## C10H26Cl2MgN6O8 (P-1)
r2SCAN+rVV10 results
nitrogen 2p occupation number per atom: 3.7
DOS-weighted average of E − E_VBM over occupied N 2p states: -4.95 eV
hydrogen 1s occupation number per atom: 0.5
DOS-weighted average of E − E_VBM over occupied H 1s states: -6.39 eV
carbon 2p occupation number per atom: 2.6
DOS-weighted average of E − E_VBM over occupied C 2p states: -5.57 eV

## MgGa3Al (Cmce)
r2SCAN meta-GGA results
ħω_p (intraband, unscreened): 5.47 eV
smallest principal Drude plasma energy ħω_p: 5.40 eV
energy of the lowest plasmon mode: 13.82 eV
plasmonic quality factor −ε1/ε2 at 633 nm: 1.0
absorptance averaged over the solar spectrum in the opaque limit: 18 %
daylight transmittance of a 10 nm film: 8 %

## BaZnGa6 (P4/mmm)
r2SCAN meta-GGA results
CIELAB lightness L*: 82
CIELAB a* (+ red, − green): 0.00
b*: -1
C* value in CIELAB color space: 1

## CaAg3In2 (P6_3/mmc)
r2SCAN meta-GGA results
electric field gradient Vzz at Ca: -0.19 ×10²¹ V/m²
electric field gradient asymmetry η at the calcium nucleus: 0.00
absolute value of eQV_zz/h at the calcium nucleus: 0.183 MHz
highest Ca NQR frequency: 0.039 MHz
electric field gradient Vzz at In: 9.24 ×10²¹ V/m²
electric field gradient asymmetry η at the indium nucleus: 0.00

## Ca8As5I (I-4)
r2SCAN+rVV10 results
basal-plane hole effective mass: 0.60 m₀
m*h,∥c: 0.87 m₀

## C26H10F2N4S2 (P-1)
r2SCAN+rVV10 results
average Bader volume per C atom: 9.6 Å3
average Bader volume per H atom: 6.1 Å3
average Bader volume per N atom: 22.3 Å3
average Bader volume per S atom: 24.7 Å3
average Bader volume per F atom: 13.8 Å3

## AgZn2Al (Pmmm)
r2SCAN meta-GGA results
electric field gradient Vzz at Ag: -2.28 ×10²¹ V/m²
electric field gradient asymmetry η at the silver nucleus: 0.26
electric field gradient Vzz at Zn: 1.89 ×10²¹ V/m²
electric field gradient asymmetry η at the zinc nucleus: 0.77
absolute value of eQV_zz/h at the zinc nucleus: 5.58 MHz
highest Zn NQR frequency: 1.53 MHz

## C21H14F2O2 (P-1)
r2SCAN + SOC results
spin-orbit-induced spin splitting in the valence band: 0.00 meV
valence-band spin-splitting coefficient α: 0.00 eV Å
conduction-band spin splitting Δc: 0.00 meV
SOC-induced spin-splitting parameter α (conduction band): 0.00 eV Å

## KCeBr3 (C2/m)
r2SCAN+U results
potassium 3p occupation number per atom: 6.0
DOS-weighted average of E − E_VBM over occupied K 3p states: -15.26 eV
cerium 5d occupation number per atom: 1.8
cerium 4f occupation number per atom: 1.2
DOS-weighted average of E − E_VBM over occupied Ce 4f states: -1.22 eV
bromine 4p occupation number per atom: 5.5

## copper oxyselenite (Cu2O(SeO3)) (P2_1/c)
r2SCAN meta-GGA results
mean Bader charge on copper atoms: 1.19 e
mean Bader charge on selenium atoms: 2.07 e
mean Bader charge on oxygen atoms: -1.11 e

## Na5InO4 (Pmmn)
r2SCAN shifted to the HSE06 gap results
direct absorption onset at α = 1 μm⁻¹: 3.33 eV
calculated offset of the absorption onset above the band gap: 0.02 eV
direct absorption onset at α = 10 μm⁻¹: 3.73 eV
optical absorption coefficient for vertical transitions at a wavelength of 589 nm: 0.00 per μm
limiting efficiency of a 0.5-micrometre-thick solar cell based on the direct absorption spectrum: 2.1 %

## TlAgI3 (P21/m)
r2SCAN+rVV10 results
reflectivity at 450 nm: 15 %
reflectivity at 550 nm: 10 %
reflectivity at 633 nm: 24 %
reflectivity at 650 nm: 25 %

## Co2RuGa4 (I4/mmm)
r2SCAN meta-GGA results
gallium 4p occupation number per atom: 2.1
band center ε_4p − EF of occupied Ga states: -4.31 eV

## RbTmP4O12 (P2_1/c)
r2SCAN meta-GGA results
mean Bader charge on rubidium atoms: 0.91 e
mean Bader charge on thulium atoms: 2.38 e
mean Bader charge on phosphorus atoms: 3.87 e
mean Bader charge on oxygen atoms: -1.57 e

## SrCa2IrO6 (P2_1/c)
r2SCAN meta-GGA results
magnetization M: 0.00 Bohr magnetons per atom

## GaV3O9 (C2/c)
r2SCAN meta-GGA results
band gap pressure coefficient: -4.5 meV/GPa
calculated dE_g/d ln V: 0.19 eV
calculated derivative of the smallest direct gap with respect to ln V: -0.13 eV
bulk modulus B: 42.6 GPa